DFT results

Compound; System; Theory; Remark; Standard reduction potential vs. SHE [V]
aqueous half-reaction [Cu(C4H4NO2)(H2O)4]⁺ + e⁻ ⇌ [Cu(C4H4NO2)(H2O)] + 3 H2O; ligand, in any protonation state: succinimidate; PBE0-D3(BJ)/SMD//B3LYP-D4 with no outer waters and a literature proton hydration energy; "the same calculation in ωB97M-V/SMD missed its lab check; the method's mean absolute error on like measurements is 0.38 V"; 0.42